Calculated properties

LDA predicts that PbPd₅Sb (P4/mmm, no. 123) has a near-Fermi-level density of states (DOS, window half-width ≈ 0.2 eV) of 0.424 states/eV per atom.

HSE12s predicts that CuHfPd₂ (P4/mmm, no. 123) has a near-Fermi-level density of states (DOS, window half-width ≈ 0.2 eV) of 0.568 states/eV per atom and a mean magnitude of the group velocity on the Fermi surface of 4.195 10⁵ m/s.